Computed values

Y2MnFeGe2C (No. 8) | r²SCAN (remark: metallic, and in good metals electrons carry most of the heat) | ratio of bulk modulus to shear modulus 1.56 | compressional wave velocity 5.38 km s⁻¹ | shear wave velocity 3.16 km s⁻¹ | v_m 3.51 km s⁻¹ | Θ_D 407 K | minimum lattice thermal conductivity κ_min 0.99 W m⁻¹ K⁻¹